Computed values

ωB97M-V/C-PCM//B3LYP-D4 run on oxidation of the Si-C bond of Si(OH)2F-CH3 (model cluster, low-k organosilicate) by aqueous HO2⁻, 3 additional explicit water molecules, 1 M etchant, stepwise oxidation (remark: this method missed its lab check) finished: Gibbs energy change ΔG for forming the prereaction complex from the separated reactants at 25 °C = -23.7 kJ mol⁻¹, Gibbs free energy of the first transition state (Si-O bond formation) relative to the separated reactants at 25 °C = 10.2 kJ mol⁻¹, free energy of the adduct intermediate relative to the isolated reactants at 25 °C = -13.2 kJ mol⁻¹, ΔG of the product complex vs. separated reactants (25 °C) = -347.5 kJ mol⁻¹